First-principles data

## GaAs, Cl_As, spin-1/2 defect with charge +1 in a roughly C_3v configuration
PBEsol on HSE06 geometries results
remark: this charge is never the stable one
total net spin on arsenic atoms: 0.33 electrons
total net spin on chlorine atoms: 0.07 electrons
total net spin on gallium atoms: 0.60 electrons

## 4H-SiC, nearest-neighbor C_i–As_Si pair, 4H polytype, Si(h) site, q = 0, S = 1/2, symmetry ~Cs
r2SCAN on HSE06 geometries results
total net spin on arsenic atoms: 0.01 electrons
total net spin on carbon atoms: 0.84 electrons
total net spin on silicon atoms: 0.15 electrons

## α-quartz SiO2 (P3221), As on Si's site next to interstitial F, charge -1, spin 1/2, about C1 symmetry
PBEsol on HSE06 geometries results
remark: this charge is never the stable one
total net spin on arsenic atoms: 0.39 electrons
total net spin on fluorine atoms: 0.09 electrons
total net spin on oxygen atoms: 0.49 electrons
total net spin on silicon atoms: 0.02 electrons